First-principles data

Ti2N (P42/mnm), interstitial Au / r2SCAN meta-GGA (remark: not checked against measurements) / dissolution energy of Au, referenced to bulk Au: 4.87 eV
Mo interstitial in a-Ta4N, atom relaxed after insertion at the largest voids, unweighted mean over sites / PBEsol on r2SCAN geometries (remark: not checked against measurements; a learned potential made the glass) / dissolution energy relative to bulk Mo: 0.35 eV
Rh (Fm-3m, cubic), F_{i}, most favorable position, F 4-fold coordinated by Rh, with respect to F in gaseous F2 / r2SCAN+rVV10 on rescaled r2SCAN geometries (remark: not checked against measurements) / energy of solution ΔE_sol (ZPE not included): 2.42 eV / heat of solution with the ZPE correction calculated in r2SCAN: 2.48 eV
TiC (Fm-3m), interstitial Au / r2SCAN meta-GGA (remark: not checked against measurements; it pushes an atom of C off its site) / dissolution energy of Au, referenced to bulk Au: 7.66 eV
FSG dielectric (SiOF) with [F] = 7 at.% (Si36F8O68), one Ar atom, most stable site in a single supercell, center 3.15 Å from the nearest unperturbed host atom, shortest guest–host distance d(Ar–F) = 3.17 Å / PBE0-D3(BJ) on r2SCAN+rVV10 geometries (remark: not checked against measurements; the glass is a bond-switching model) / binding energy of the dissolved species in the host (free gas as zero, negative if bound): -0.24 eV
an extra Rh atom in amorphous HfSiO4, charge +3, Fermi level at mid-gap, mean over cells' lowest sites / r2SCAN+rVV10 on r2SCAN geometries (remark: not checked against measurements; a learned potential made the glass) / dissolution energy relative to bulk Rh: 4.40 eV / solution energy relative to a free rhodium atom: -1.39 eV
single Sn atom inserted into an organosilicate glass network (SiCOH) with a 2:3 ratio of methyl groups to Si atoms, total charge +1, E_F halfway between the band edges, sample mean over cells with the metal at each cell's lowest-energy site / HSE06 on r2SCAN geometries (remark: not checked against measurements; the glass is a bond-switching model) / solution energy relative to a free tin atom: -0.65 eV
B interstitial in a-W2N, atom relaxed after insertion at the largest voids, unweighted mean over sites / PBEsol on r2SCAN geometries (remark: not checked against measurements; a learned potential made the glass; the glass settled further at some sites) / dissolution energy relative to bulk B: 0.12 eV